DFT results

Within rev-vdW-DF2, HfCp2Cl2 adsorbed on bare Co(0001) (adsorbed as the whole molecule, 1.19 per square nanometre) is found to have a shortest bond from adsorbate Hf to surface Co of 3.03 Å. the HfI4/CoSi2(111) adsorption system, bare substrate with Si-Co-Si trilayer termination (adsorbed as the whole molecule, 0.91 per square nanometre) was studied in rev-vdW-DF2 (remark: at best metastable, as a reacted form is lower in r2SCAN+rVV10), where its shortest bond from adsorbate Hf to surface Co equals 2.55 Å.